DFT results

SrAc2H4S2 [I4/mmm, no. 139] by DFT-r2SCAN → root-mean-square displacement of sulfur along the c axis at 298 K 0.097 Å, root-mean-square displacement of sulfur perpendicular to the c axis at 298 K 0.084 Å
ortho-II Ba4Y2Cu6O13 by DFT-r2SCAN → root-mean-square displacement of copper atoms along a at 298 K 0.069 Å, u_rms(Cu) along b at 298 K 0.071 Å, root-mean-square displacement of copper along the c axis at 298 K 0.094 Å, root-mean-square displacement of oxygen atoms along a at 298 K 0.084 Å, u_rms(O) along b at 298 K 0.097 Å, root-mean-square displacement of oxygen along the c axis at 298 K 0.101 Å
Cu2SiSe2S [Cmc2_1, no. 36] by DFT-r2SCAN → root-mean-square displacement of copper atoms along a at 298 K 0.131 Å, u_rms(Cu) along b at 298 K 0.124 Å, root-mean-square displacement of copper along the c axis at 298 K 0.117 Å, root-mean-square displacement of silicon atoms along a at 298 K 0.087 Å, u_rms(Si) along b at 298 K 0.088 Å, root-mean-square displacement of silicon along the c axis at 298 K 0.087 Å
Ba2GeAs2 [P2_1/c, no. 14] by r²SCAN+rVV10 → root-mean-square displacement of arsenic atoms along a at 298 K 0.104 Å, u_rms(As) along b at 298 K 0.114 Å, root-mean-square displacement of arsenic along the c axis at 298 K 0.100 Å